{"formula": "In3AlP2As2", "sg": "R3m", "case": "+1.5% uniaxial strain along [1-100]", "xc": "GGA-PBE", "remark": "doubtful: the gap is so narrow that the bands may be inverted", "electron effective mass m* [m0]": 0.03}